DFT results

Within r²SCAN, the (0001) surface of TaRu3 (space group P63/mmc) (4.3 Å film) is found to have a work function of 4.58 eV.
MnCo2Se6 (space group C2/m) was studied in HSE06, where its magnetic moment equals 0.29 μ_B/atom.